{"formula": "SnO2", "case": "sheet", "xc": "LDA", "ionisation energy [eV]": 8.65}
{"formula": "ordered PtSe0.25S1.75", "sg": "P3m1, #156", "case": "sheet, 3L", "xc": "r²SCAN", "remark": "doubtful", "ionisation energy [eV]": 5.72}
{"formula": "In2AlPAs2", "sg": "Cm", "case": "(010) surface, 6.2 Å film", "xc": "LDA", "ionisation energy [eV]": 5.37}
{"formula": "B1 AlN", "case": "(110) facet, 22.9 Å thick film", "xc": "PBE+D4", "ionisation energy [eV]": 4.53, "measured": "AlN (P63mc): ionisation energy 9.5 eV (air-exposed epitaxial film, unchanged after sputter and anneal, synchrotron ARUPS)"}